DFT results

| Formula | Space group | System | Theory | Remark | Isotropic ²⁹Si hyperfine coupling a [MHz] | Axial ²⁹Si hyperfine coupling b (A∥ = a + 2b) [MHz] |
|---|---|---|---|---|---|---|
| diamond cubic Si | Fd-3m | Al on Si's site next to Al on Si's site, charge -1, spin 1/2, about D3d symmetry, nucleus: Si with 4 Si at 2.35 to 2.36 Å, 3.74 Å from the atom with the most spin, mean of 6 alike | r²SCAN on HSE06 geometries | the isotropic part lacks core polarization | -19.0 | -3.59 |
| 4H-silicon carbide | - | Mg<sub>Si</sub>-v<sub>C</sub>, 4H polytype, charge -1, spin 1/2, on the hexagonal site of C and the quasi-cubic site of Si, about Cs symmetry, nucleus: Si with 4 C at 1.88 to 1.89 Å, 6.26 Å from the atom with the most spin, mean of 2 alike | PBEsol on HSE06 geometries | the isotropic part lacks core polarization | -16.2 | -1.09 |